DFT results

amorphous SiO₂ surface bearing 4.1 Si-CH₃ groups per square nanometer, etch step (*O)2Si(CH3)2 + H2O(g) → (*O)2Si(CH3)(OH) + CH4(g) (H2O replacing CH3), reacting Si: initial d(Si-O) = 1.64, 1.65 Å, d(Si-C) = 1.84, 1.85 Å, 1.85 Å bond broken, 1.45 nm² supercell by transition-state theory on HSE06-D3(BJ)//r2SCAN+rVV10 (remark: r2SCAN+rVV10 missed its lab check on barriers; may include the release of crowding strain; one patch of a glass that a learned potential made; one site of one small amorphous model) → log10 of the rate constant of crossing the barrier in s⁻¹ (from the adsorbed state, 25 °C) -27.1, log10 of the rate constant of crossing the barrier in s⁻¹ (from the adsorbed state, 250 °C) -10.7, log10 of the rate constant of crossing the barrier in s⁻¹ (from the adsorbed state, 600 °C) -2.1